As substituting for Ga near the pseudomorphic In₀.₅Ga₀.₅As/InP(001) interface, 2.3 Å into the In0.5Ga0.5As from interface 1, at a site bonded to 4 As; HSE06 hybrid DFT (remark: one site in one model; this method missed its lab check); ET,vert(+2→+1) − EV(In₀.₅Ga₀.₅As) 0.35 eV; reorganisation energy released in charge state +1 after vertical charge transition from +2 0.18 eV; ET,vert(+1→+2) − EV(In₀.₅Ga₀.₅As) 0.00 eV; reorganisation energy released in charge state +2 after vertical charge transition from +1 0.17 eV; mass-weighted displacement ΔQ between charge states +2 and +1 2.2 amu^½ Å